We ran MACE-MPA-0 (machine-learned potential) on Y2PbTe4 (C2/m) and found that its lowest optical phonon at the zone centre (negative if imaginary) is 40.62 cm⁻¹.
When the (010) surface of HgSbTeI (Cm) (10.6 Å film) is calculated with PBEsol, the surface energy is 0.37 J/m2.